r2SCAN meta-GGA run on orthorhombic Ti2NbMo3 (Amm2), (010) surface plane, 8.7 Å thick film finished: mean distance to the nearest neighbour = 2.625 Å, distance between the film's outermost nuclei = 6.577 Å, shortest distance between two atoms = 2.546 Å
HSE06 hybrid DFT run on cubic BaCuAs (P213), (001) surface plane, 13.2 Å thick film finished: mean distance to the nearest neighbour = 2.661 Å, distance between the film's outermost nuclei = 11.97 Å, shortest distance between two atoms = 2.295 Å
r2SCAN meta-GGA run on TiPd7Cu4 (P-3m1), (10-10) surface, 7.4 Å film finished: mean distance to the nearest neighbour = 2.539 Å, distance between the film's outermost nuclei = 5.771 Å, shortest distance between two atoms = 2.465 Å
r2SCAN meta-GGA run on hexagonal ZrCuSn (P-6m2), (11-20) surface plane, 6.6 Å thick film finished: mean distance to the nearest neighbour = 2.671 Å, distance between the film's outermost nuclei = 4.753 Å, shortest distance between two atoms = 2.491 Å
r2SCAN meta-GGA run on hexagonal MgIrGe (P-62m), (10-10) surface plane, 5.7 Å thick film finished: mean distance to the nearest neighbour = 2.524 Å, distance between the film's outermost nuclei = 4.715 Å, shortest distance between two atoms = 2.420 Å
r2SCAN meta-GGA run on Zr2Ti3Ge4 (P21/c), (010) surface, 6.9 Å film finished: mean distance to the nearest neighbour = 2.612 Å, distance between the film's outermost nuclei = 5.564 Å, shortest distance between two atoms = 2.560 Å
r2SCAN meta-GGA run on V5Mo4Rh (P4/mmm), (110) surface, 6.4 Å film finished: mean distance to the nearest neighbour = 2.558 Å, distance between the film's outermost nuclei = 4.355 Å, shortest distance between two atoms = 2.475 Å
GGA-PBEsol run on monoclinic LiVTiSe4 (Cm), (010) surface plane, 5.2 Å thick film finished: mean distance to the nearest neighbour = 2.423 Å, distance between the film's outermost nuclei = 4.099 Å, shortest distance between two atoms = 2.312 Å
r2SCAN+D3(BJ) run on monoclinic ordered HfS0.5Te1.5 (C2/m), two-dimensional (2D) nanosheet, 2 monolayers finished: mean distance to the nearest neighbour = 2.699 Å, height between the outermost atoms = 10.87 Å, mean spacing of the layers = 7.031 Å
r2SCAN meta-GGA run on hexagonal Ni2Cu3Al3 (P-62m), (10-10) surface plane, 5.6 Å thick film finished: mean distance to the nearest neighbour = 2.460 Å, distance between the film's outermost nuclei = 4.343 Å, shortest distance between two atoms = 2.405 Å
GGA-PBEsol run on Zr2PtSi2Ge, (100) film, about 8 Å thick (on the ordered crystal's own axes), with Sn for the outermost Ge finished: mean distance to the nearest neighbour = 2.562 Å, height between the outermost atoms = 7.288 Å, distance from a replaced site to the nearest atom of the rest of the film = 2.741 Å
r2SCAN meta-GGA run on monoclinic ordered GaP0.6As0.4 (C2), (100) surface plane, 4.4 Å thick film finished: mean distance to the nearest neighbour = 2.528 Å, distance between the film's outermost nuclei = 3.832 Å, shortest distance between two atoms = 2.475 Å
HSE06 hybrid DFT run on Mg2ZnO3 (P4/nmm), (001) surface, 12.7 Å film finished: mean distance to the nearest neighbour = 2.100 Å, distance between the film's outermost nuclei = 10.56 Å, shortest distance between two atoms = 2.086 Å
GGA-PBEsol run on Fe3CoNi (R3m), (11-20) surface, 7.4 Å film (remark: not the ground state) finished: mean distance to the nearest neighbour = 2.378 Å, distance between the film's outermost nuclei = 6.373 Å, shortest distance between two atoms = 2.321 Å
r2SCAN meta-GGA run on SrScCuSSe2 (Cmcm), (110) surface, 11.2 Å film finished: mean distance to the nearest neighbour = 2.478 Å, distance between the film's outermost nuclei = 10.52 Å, shortest distance between two atoms = 2.229 Å
r2SCAN meta-GGA run on trigonal Ni3Cu2Ga (P-3m1), (11-20) surface plane, 7.9 Å thick film finished: mean distance to the nearest neighbour = 2.405 Å, distance between the film's outermost nuclei = 6.256 Å, shortest distance between two atoms = 2.393 Å
r2SCAN meta-GGA run on Mg5Sc3 (I4/mmm), (100) surface, 5.0 Å film finished: mean distance to the nearest neighbour = 3.020 Å, distance between the film's outermost nuclei = 3.323 Å, shortest distance between two atoms = 2.964 Å
GGA-PBEsol run on stannite Cu2HgSiTe4, (100) surface plane, 12.2 Å thick film finished: mean distance to the nearest neighbour = 2.606 Å, distance between the film's outermost nuclei = 12.25 Å, shortest distance between two atoms = 2.487 Å
GGA-PBEsol run on hexagonal VAu3 (P63/mmc), (10-10) surface plane, 9.9 Å thick film (remark: not the ground state) finished: mean distance to the nearest neighbour = 2.781 Å, distance between the film's outermost nuclei = 8.050 Å, shortest distance between two atoms = 2.758 Å
r2SCAN meta-GGA run on In4AlN3P2 (R3m), (11-20) surface, 5.5 Å film finished: mean distance to the nearest neighbour = 2.152 Å, distance between the film's outermost nuclei = 4.825 Å, shortest distance between two atoms = 1.807 Å
r2SCAN+rVV10 run on rhombohedral Ge2AlTaO6 (R3), two-dimensional (2D) nanosheet, 1L finished: mean distance to the nearest neighbour = 1.926 Å, height between the outermost atoms = 4.127 Å, lattice constant a = 4.952 Å
r2SCAN meta-GGA run on trigonal Hf2N (P-3m1), (10-10) surface plane, 16.7 Å thick film finished: mean distance to the nearest neighbour = 2.221 Å, distance between the film's outermost nuclei = 15.41 Å, shortest distance between two atoms = 2.099 Å
HSE06 hybrid DFT run on trigonal In2Al2PAs3 (P3m1), (11-20) surface plane, 8.2 Å thick film finished: mean distance to the nearest neighbour = 2.460 Å, distance between the film's outermost nuclei = 7.070 Å, shortest distance between two atoms = 2.287 Å
r2SCAN meta-GGA run on tetragonal RhPt2Zn3 (P4/mmm), (101) surface plane, 11.4 Å thick film finished: mean distance to the nearest neighbour = 2.552 Å, distance between the film's outermost nuclei = 10.38 Å, shortest distance between two atoms = 2.469 Å
r2SCAN meta-GGA run on monoclinic CaFeO2Cl (C2/m), (100) surface plane, 9.4 Å thick film (remark: not the ground state) finished: mean distance to the nearest neighbour = 2.119 Å, distance between the film's outermost nuclei = 8.876 Å, shortest distance between two atoms = 1.731 Å
GGA-PBEsol run on orthorhombic ThCrS3 (Pnma), (100) surface plane, 7.1 Å thick film (remark: not the ground state) finished: mean distance to the nearest neighbour = 2.439 Å, distance between the film's outermost nuclei = 6.298 Å, shortest distance between two atoms = 2.332 Å
r2SCAN meta-GGA run on tetragonal MoIr2 (I41/amd), (001) surface plane, 17.3 Å thick film finished: mean distance to the nearest neighbour = 2.682 Å, distance between the film's outermost nuclei = 15.37 Å, shortest distance between two atoms = 2.629 Å
HSE06 hybrid DFT run on orthorhombic In3Al2N2P3 (Imm2), (100) surface plane, 7.5 Å thick film finished: mean distance to the nearest neighbour = 2.195 Å, distance between the film's outermost nuclei = 7.293 Å, shortest distance between two atoms = 1.839 Å
GGA-PBEsol run on monoclinic Ca2Rh2Sb (C2/c), (100) surface plane, 9.6 Å thick film finished: mean distance to the nearest neighbour = 2.704 Å, distance between the film's outermost nuclei = 7.693 Å, shortest distance between two atoms = 2.544 Å
HSE06 hybrid DFT run on delafossite ScCuO2 (R-3m), (11-20) surface plane, 9.6 Å thick film finished: mean distance to the nearest neighbour = 1.879 Å, distance between the film's outermost nuclei = 7.966 Å, shortest distance between two atoms = 1.821 Å
r2SCAN meta-GGA run on SnGeTe2 (Fdd2), (100) surface, 15.1 Å film finished: mean distance to the nearest neighbour = 2.832 Å, distance between the film's outermost nuclei = 12.89 Å, shortest distance between two atoms = 2.665 Å
GGA-PBEsol run on CaRhSn2, (001)-cut slab, ~15 Å thick, outermost Sn replaced by Pb finished: mean distance to the nearest neighbour = 2.765 Å, height between the outermost atoms = 14.29 Å, distance from a replaced site to the nearest atom of the rest of the film = 2.727 Å